the CoSiW (100) surface (Pnma) (t_film = 12.0 Å) was studied in DFT (PBE) (remark: doubtful: it includes the strain energy of another functional's geometry), where its E_surf equals 3.19 J/m^2. Within r2SCAN+SOC, the AsGa₂P (112̄0) surface (P3m1) (t_film = 3.9 Å) (remark: doubtful: it includes the strain energy of another functional's geometry) is found to have an E_surf of 0.58 J/m^2. the Cd₃S₂Se (010) surface (Imm2) (t_film = 6.3 Å) was studied in DFT (PBEsol), where its E_surf equals 0.45 J/m^2. The (100) surface of SnSiO4 (Pmn21) (4.4 Å film) was studied in DFT (PBEsol), where its E_surf equals 1.76 J/m^2. Within PET-MAD-S 1.6 (machine-learned potential), the Mg₂Pb (101̄0) surface (P3̄m1) (t_film = 11.7 Å) is found to have an E_surf of 0.50 J/m^2. Within PET-MAD-S 1.6 (machine-learned potential), the C₃NbTa₂ (001) surface (Immm) (t_film = 4.7 Å) is found to have an E_surf of 3.90 J/m^2. the alpha-NaFeO2-type BiKS₂ (112̄0) surface (t_film = 10.2 Å) was studied in r2SCAN+rVV10 (remark: doubtful: it includes the strain energy of another functional's geometry), where its E_surf equals 0.61 J/m^2. the As₂Be₂Ca (112̄0) surface (P3̄m1) (t_film = 9.5 Å) was studied in optB86b-vdW (remark: doubtful: it includes the strain energy of another functional's geometry), where its E_surf equals 0.88 J/m^2. the AgCdIn (110) surface (Fmmm) (t_film = 7.0 Å) was studied in DFT (LDA), where its E_surf equals 0.84 J/m^2. the Cu₂Si₂Th (100) surface (I4/mmm) (t_film = 4.1 Å) was studied in DFT (r2SCAN), where its E_surf equals 1.71 J/m^2. Within PBE+D3(BJ), the CO₂ (0001) surface (P3₁21) (t_film = 4.6 Å) (remark: doubtful: it includes the strain energy of another functional's geometry) is found to have an E_surf of -0.92 J/m^2. Within EAM (force field), the (001) surface of bcc Fe (Im-3m) (12.9 Å film) is found to have an E_surf of 2.46 J/m^2. Experiment gives Fe (Im-3m) a mean surface energy of 1.95 J/m².